First-principles data

Compound, System, Functional, Remark, Result
reaction Ti(N(CH3)2)2(NH3)Cl2* → Ti(N(CH3)2)2Cl2* + NH3* on N/Ti-terminated TiN(100), -, RPBE//rev-vdW-DF2, -, barrier height from the adsorbed reactant to the transition state 0.98 eV
AlClF2(a) → AlF2(a) + Cl(a) on RhAl(110)-Al/Rh, -, RPBE//rev-vdW-DF2, -, barrier height from the adsorbed reactant to the transition state 0.24 eV; saddle-point energy with respect to the gaseous reactant -0.96 eV
CH2CHCH2* → CH2CCH2* + H* on Ir(111), -, rev-vdW-DF2, this method missed its lab check, barrier height from the adsorbed reactant to the transition state 0.40 eV
surface reaction CH2CCHC(CH2)OH* → CH2CCHC(CH2)O* + H* on the Si-terminated PtSi(011) surface (axes b < a < c), -, optB88-vdW//rev-vdW-DF2, "the same calculation in rev-vdW-DF2 missed its lab check; the barrier may be too low, as DFT didn't follow the whole path", barrier height from the adsorbed reactant to the transition state 0.57 eV; saddle-point energy with respect to the gaseous reactant -2.46 eV
step SiI3N(C(CH3)(NCH(CH3)2))(CH(CH3)2)(ad) → SiI2N(C(CH3)(NCH(CH3)2))(CH(CH3)2)(ad) + I(ad) at the Ni-terminated (100) face of δ-phase Ni2Si (axis convention b < a < c), -, optB88-vdW//rev-vdW-DF2, "the same calculation in rev-vdW-DF2 missed its lab check; a lower, chelated state may have been missed; further bonds break past the saddle", barrier height from the adsorbed reactant to the transition state 0.09 eV
splitting of chemisorbed or physisorbed CHCHCHCHCHCHCCH into CHCHCHCHCCH* + C2H2* on aluminum-terminated θ-CuAl2(001), -, optB88-vdW//rev-vdW-DF2, the same calculation in rev-vdW-DF2 missed its lab check; the surface itself rearranges, barrier height from the adsorbed reactant to the transition state 1.56 eV
formation of cyclo[CH2CH2CH2CH2CH]* and H* from cyclo[CH2CH2CH2CH2CH2]* on the Si termination of IrSi(011) (lattice constants b < a < c), -, r²SCAN+rVV10//rev-vdW-DF2, the same calculation in rev-vdW-DF2 missed its lab check, barrier height from the adsorbed reactant to the transition state 0.82 eV; saddle-point energy with respect to the gaseous reactant 0.25 eV
the reaction CH2CH2I* → CH2ICH* + H* on W(110), -, RPBE//rev-vdW-DF2, "the path may rise further; only an estimate, as no saddle converged", barrier height from the adsorbed reactant to the transition state 0.07 eV
the reaction cyclo[CH2CH2CH2CHCH]* → cyclo[CH2CH2CHCHCH]* + H* on Al/Sc-terminated Al3Sc(111), -, RPBE//rev-vdW-DF2, "the reactant is unbound in this method, so this means little", barrier height from the adsorbed reactant to the transition state 0.70 eV
formation of MoOCl2* and Cl* from MoOCl3* on the Mo/N-terminated β-Mo2N(001) slab, -, rev-vdW-DF2, this method missed its lab check; it probably has a faster way to split, barrier height from the adsorbed reactant to the transition state 0.41 eV; saddle-point energy with respect to the gaseous reactant -5.27 eV
elementary step Ru(CH2CHCH2)2* + * → Ru(CH2CHCH2)* + CH2CHCH2* on Ru(0001), -, rev-vdW-DF2, "this method missed its lab check; the barrier may be far too high, as the path may not begin at the reactant's lowest pose", barrier height from the adsorbed reactant to the transition state 0.62 eV
elementary step N2* → 2N* on Mo(110) with an O precoverage of 10.7 × 10¹⁴ atoms/cm², 1.12 nm² surface supercell, rev-vdW-DF2, "this method missed its lab check on clean surfaces' barriers; the layer has a lower arrangement that the search missed; the barrier may be far too high, as the path may not begin at the reactant's lowest pose; the layer rearranges into a higher form than its reference, and a lower one may exist", barrier height from the adsorbed reactant to the transition state 1.16 eV; saddle-point energy with respect to the gaseous reactant 0.49 eV; ΔETS relative to the clean surface (gas-phase reference for both) 1.48 eV
"SiHI_ad → SiH_ad + I_ad on TiSi2(021) (C49 phase, Si termination, axes b > c > a)", -, optB88-vdW//rev-vdW-DF2, the same calculation in rev-vdW-DF2 missed its lab check, barrier height from the adsorbed reactant to the transition state 0.17 eV
CH2NC(CH3)NC(a) → CHNC(CH3)NC(a) + H(a) on CoSi(100)-Co/Si, -, RPBE//rev-vdW-DF2, -, barrier height from the adsorbed reactant to the transition state 0.96 eV
reaction Mo((CH3)3CN)2(N(CH3)2)2* → Mo((CH3)3CN)2(CH3NCH2)(N(CH3)2)* + H* on Si-terminated Mo3Si(110), -, rev-vdW-DF2, this method missed its lab check, barrier height from the adsorbed reactant to the transition state 0.80 eV; saddle-point energy with respect to the gaseous reactant -2.30 eV
reaction Mo((CH3)3CN)* → Mo* + (CH3)3CN* on Si-terminated hexagonal MoSi2(10-11), -, r²SCAN+rVV10//rev-vdW-DF2, "the same calculation in rev-vdW-DF2 missed its lab check; the saddle has no imaginary mode on a rigid slab; the barrier may be too low, as DFT didn't follow the whole path", barrier height from the adsorbed reactant to the transition state 1.22 eV
AlCl3* → AlCl2* + Cl* on Rh(211), -, RPBE//rev-vdW-DF2, it probably has a faster way to split, barrier height from the adsorbed reactant to the transition state 0.03 eV; saddle-point energy with respect to the gaseous reactant -1.62 eV
"loss of one H atom from adsorbed SiH2N(CH3)2 to the surface, forming SiHN(CH3)2* and H*, on Si-terminated TaSi2(10-12)", -, r²SCAN+rVV10//rev-vdW-DF2, the same calculation in rev-vdW-DF2 missed its lab check, barrier height from the adsorbed reactant to the transition state 0.46 eV
the reaction AlH(Cp)* → Al(Cp)* + H* on Al-terminated γ-TiAl(110), -, optB88-vdW//rev-vdW-DF2, the same calculation in rev-vdW-DF2 missed its lab check, barrier height from the adsorbed reactant to the transition state 0.51 eV
HCN(a) → CN(a) + H(a) on NiAl(110)-Al/Ni, -, rev-vdW-DF2, this method missed its lab check, barrier height from the adsorbed reactant to the transition state 1.02 eV; saddle-point energy with respect to the gaseous reactant -0.20 eV
CH3C(CH)OH* → CH2C(CH)OH* + H* on Cu(111), -, rev-vdW-DF2, this method missed its lab check, barrier height from the adsorbed reactant to the transition state 1.33 eV
the reaction IrCp(CO)2* → Ir(CO)2* + (Cp)* on Al/Ir-terminated IrAl(110), -, rev-vdW-DF2, this method missed its lab check; DFT didn't follow the whole path, barrier height from the adsorbed reactant to the transition state 0.52 eV; saddle-point energy with respect to the gaseous reactant -2.34 eV
the reaction Al(N(CH3)2)(C2H5)2* → Al(C2H5)2* + N(CH3)2* on Al-terminated Al3Ti(110), -, rev-vdW-DF2, this method missed its lab check, barrier height from the adsorbed reactant to the transition state 1.04 eV; saddle-point energy with respect to the gaseous reactant -0.81 eV
the reaction Hf(Cp)* → Hf* + (Cp)* on Hf/N-terminated HfN(100), -, RPBE//rev-vdW-DF2, "the program warned about an electronic state; the saddle has no imaginary mode on a rigid slab; close to its periodic image, so may depend on the cell's size; a much lower path may exist", barrier height from the adsorbed reactant to the transition state 2.18 eV